crystal, case, theory, closest bonding distance of adsorbate N to surface Ni [Å]
adsorbed NH3 on bare Ni(100), "coverage 1.04 per nm², intact", rev-vdW-DF2, 2.00